DFT results

We ran r2SCAN on an ordered alloy with Ge on 1 of 8 Si sites in Si (Fd-3m) (neutral Si7Ge cell of symmetry P-43m, in shear on (111) along [11-2], other stresses relaxed) and found that its stored elastic energy under 21% shear deformation is 131.1 meV/atom, its stored elastic energy under 24.5% shear deformation is 168.7 meV/atom, its stored elastic energy under 28% shear deformation is 208.1 meV/atom, its stored elastic energy under 31.5% shear deformation is 249.0 meV/atom, its stored elastic energy under 35% shear deformation is 290.6 meV/atom and its stored elastic energy under 38.5% shear deformation is 331.9 meV/atom.
When iron (Fe) (Im-3m) (in tension along [100], other stresses relaxed) is calculated with PBEsol, the deformation energy ΔE at 15% strain in tension is 95.1 meV/atom, the deformation energy ΔE at 16.2% strain in tension is 107.6 meV/atom, the deformation energy ΔE at 17.5% strain in tension is 120.3 meV/atom, the deformation energy ΔE at 18.6% strain in tension is 130.9 meV/atom, the deformation energy ΔE at 20% strain in tension is 145.4 meV/atom and the deformation energy ΔE at 22.5% strain in tension is 169.4 meV/atom.
When an ordered substitutional alloy with Y occupying 1/8 of the Al sites in aluminum nitride (AlN) (P6$_3$mc) (wurtzite structure, neutral Al7YN8 cell of symmetry P3m1, in shear on (10-10) along [-12-10], other stresses relaxed) is calculated with r2SCAN, the stored elastic energy under 21% shear deformation is 116.1 meV/atom, the stored elastic energy under 24.5% shear deformation is 149.1 meV/atom and the stored elastic energy under 28% shear deformation is 182.5 meV/atom.
When gallium arsenide (GaAs) (F-43m) (in shear on (111) along [11-2], other stresses relaxed) is calculated with r2SCAN, the stored elastic energy under 1.4% shear deformation is 0.5 meV/atom, the stored elastic energy under 3.5% shear deformation is 3.4 meV/atom, the stored elastic energy under 7% shear deformation is 12.9 meV/atom, the stored elastic energy under 10.5% shear deformation is 27.8 meV/atom, the stored elastic energy under 14% shear deformation is 47.4 meV/atom and the stored elastic energy under 17.5% shear deformation is 70.9 meV/atom.
When indium phosphide (InP) (F-43m) (in tension along [210], other stresses relaxed) is calculated with r2SCAN, the deformation energy ΔE at 27.5% strain in tension is 332.7 meV/atom.
We ran r2SCAN on nickel monoaluminide (NiAl) (Pm-3m) (in tension along [111], other stresses relaxed) (remark: past the first instability in r2SCAN) and found that its deformation energy ΔE at 30% strain in tension is 418.2 meV/atom.
When TaN (P-6m2) (WC-type structure, in biaxial tension in (11-20), equal strains in the plane, free along its normal) is calculated with r2SCAN, the stored elastic energy when biaxially strained by 0.8% is 3.4 meV/atom, the stored elastic energy when biaxially strained by 2% is 21.1 meV/atom, the stored elastic energy when biaxially strained by 4% is 81.7 meV/atom, the stored elastic energy when biaxially strained by 6% is 175.6 meV/atom, the stored elastic energy when biaxially strained by 8% is 296.1 meV/atom and the stored elastic energy when biaxially strained by 10% is 435.9 meV/atom.
When CoSi2 (Fm-3m) (fluorite-type structure, in uniaxial strain normal to (100), lateral lattice held) is calculated with r2SCAN (remark: run without spin, though a magnetic state lies lower at the highest stress; past the first instability in r2SCAN), the deformation energy ΔE at 27% strain in tension is 435.2 meV/atom, the deformation energy ΔE at 30% strain in tension is 511.5 meV/atom, the deformation energy ΔE at 33% strain in tension is 590.8 meV/atom, the deformation energy ΔE at 36% strain in tension is 672.7 meV/atom, the deformation energy ΔE at 39% strain in tension is 756.7 meV/atom and the deformation energy ΔE at 42% strain in tension is 842.3 meV/atom.
When lithium niobate (LiNbO$_3$) (R3c) (LiNbO3-type structure, in hydrostatic tension) is calculated with r2SCAN, the E$_{strain}$ at 0.8% mean linear strain is 1.8 meV/atom, the E$_{strain}$ at 2% mean linear strain is 11.5 meV/atom and the E$_{strain}$ at 4% mean linear strain is 42.7 meV/atom.
When MoP (P-6m2) (WC-type structure, in tension along [10-10], other stresses relaxed) is calculated with r2SCAN, the deformation energy ΔE at 15% strain in tension is 231.5 meV/atom, the deformation energy ΔE at 17.5% strain in tension is 298.4 meV/atom, the deformation energy ΔE at 18.4% strain in tension is 324.3 meV/atom, the deformation energy ΔE at 20% strain in tension is 366.2 meV/atom and the deformation energy ΔE at 22.5% strain in tension is 429.8 meV/atom.
When hafnium oxide (HfO$_2$) (P2$_1$/c) (baddeleyite structure, axes a < b < c, β = 100°, in biaxial tension in (100), equal strains in the plane, free along its normal) is calculated with r2SCAN, the stored elastic energy when biaxially strained by 0.8% is 2.0 meV/atom, the stored elastic energy when biaxially strained by 2% is 12.0 meV/atom, the stored elastic energy when biaxially strained by 3% is 26.4 meV/atom, the stored elastic energy when biaxially strained by 4% is 45.4 meV/atom, the stored elastic energy when biaxially strained by 4.8% is 62.7 meV/atom and the stored elastic energy when biaxially strained by 5% is 67.5 meV/atom.
When ZnO (P63mc) (wurtzite structure, in tension along [2-1-10], other stresses relaxed) is calculated with r2SCAN, the deformation energy ΔE at 1% strain in tension is 0.5 meV/atom, the deformation energy ΔE at 2.5% strain in tension is 2.8 meV/atom, the deformation energy ΔE at 5% strain in tension is 10.6 meV/atom, the deformation energy ΔE at 7.5% strain in tension is 23.1 meV/atom, the deformation energy ΔE at 10% strain in tension is 39.8 meV/atom and the deformation energy ΔE at 12.5% strain in tension is 60.1 meV/atom.